## HgSe2Te2Zn3 (space group P3m1), Bi_Se (next to 4 Zn), 1 in 8
DFT-r2SCAN results
substitution energy: 2.46 eV

## chalcopyrite copper indium disulfide, Ir_Cu, 1 in 8
DFT-r2SCAN results
substitution energy: 2.91 eV

## SrH4O2Cl2 (space group C2/c), S substituting for Cl, 1 in 8
PET-OMat-S+D3(BJ) (machine-learned potential) results
substitution energy: 3.18 eV

## tribarium tungstate (Ba3WO6) (space group C2/m), Se_O (3-fold site), 1 in 24
DFT-r2SCAN results
remark: doubtful
substitution energy: 2.55 eV

## chalcopyrite copper gallium ditelluride, Sb_Cu, 1 in 8
DFT-r2SCAN results
remark: doubtful
substitution energy: 3.38 eV

## LuAlO3 (space group Imma), Ge substituting for Al, 1 in 8
DFT-PBEsol results
substitution energy: 6.75 eV

## beta-bismuth(I) iodide, S_I (site 2 of 2), 1 in 12
r2SCAN+D3(BJ) results
remark: doubtful
substitution energy: 0.96 eV

## Nb3MoRu (space group C2/c), W substituting for Mo, 1 in 6
DFT-PBEsol results
substitution energy: 0.26 eV

## Al2As3Ga3P2 (space group C2), Cd_Ga (next to 3 As and 1 P), 1 in 9
DFT-r2SCAN results
substitution energy: 1.55 eV

## HgNaO4P (space group Cmcm), As_P, 1 in 4
DFT (LDA) results
remark: doubtful: it includes the strain energy of another functional's geometry
substitution energy: 4.14 eV

## Ta2SnO6 (space group C2/c), Ge substituting for Sn, 1 in 4
DFT-r2SCAN results
substitution energy: 0.52 eV

## SnSi7 (space group I-42m), Sb substituting for Sn, 1 in 4
DFT-PBEsol results
substitution energy: 0.44 eV

## cubic double perovskite Ba2CaO6Re, Rb_Ba, 1 in 8
DFT-PBEsol results
substitution energy: 1.97 eV

## silver orthoarsenate (Ag3AsO4) (space group P-43n), Co_As, 1 in 4
DFT-PBEsol results
remark: doubtful
substitution energy: 2.85 eV

## NiSiTa (space group R-3m), Al_Si, 1 in 8
PET-OMat-S (machine-learned potential) results
substitution energy: 0.15 eV

## stannite Cu2HgSe4Sn (space group I-42m), Mg_Sn, 1 in 4
r2SCAN-L results
substitution energy: -1.13 eV